First-principles data

HSE run on diamond cubic Si in Fd-3m, Sb on Si's site next to interstitial Si, charge 0, spin 1/2, about Cs symmetry, nucleus: Si with 4 Si at 2.35 to 2.41 Å, 3.21 Å from the atom with the most spin, mean of 2 alike (remark: the isotropic part lacks core polarization) finished: isotropic HFCC of ²⁹Si = -73.3 MHz, axial component b of the ²⁹Si hyperfine tensor (A∥ = a + 2b) = -1.81 MHz